Computed values

We ran PBEsol ΔSCF on r2SCAN+rVV10 geometries on a surface Cu atom (bonded to H and 9 Cu, and to Si of the adsorbate; 0.1 Å above the adsorbate-free surface's top heavy atom; one of 2 alike) beside intact adsorbed SiH3Cl on bare Cu(111) (coverage 1.14 per nm²) (remark: its lab check passed, but had no case like this; at best metastable, as a reacted form is lower) and found that its core-level Cu 2p3/2 binding energy (from the Fermi level, calibrated to one measured line) is 933.43 eV and its core-level Cu 2p3/2 binding-energy shift (relative to the substrate's own line) is 0.62 eV.